Computed values

| compound | symmetry | theory | remark | energy of mixing ΔE_mix (reference states: Si3N4 and Ge3N4, both in space group P63/m) [meV atom⁻¹] |
|---|---|---|---|---|
| Ge5 N8 Si1 | Pm | DFT-PBEsol | - | 9.196 |
| Ge3 N8 Si3 | Pm | DFT-PBE | doubtful: it includes the strain energy of another functional's geometry | 14.70 |
| Si2GeN4 | P21/m | PET-OMat-S+D3(BJ) (machine-learned potential) | - | 8.097 |